r²SCAN+rVV10 gives a Si dangling bond (backed by two C and one N) near the interface of nitrided SiO2 on 4H-SiC(11-20) (0.6 Å into the 4H-SiC from interface 1, total charge 0, reaction: Si• + HCl → Si-Cl + H) (remark: one path at one site in one model; not checked against measurements) an energy of the transition state with respect to the neutral dangling bond plus free HCl of 0.46 eV and an energy of the separated products relative to the separated reactants of -0.19 eV.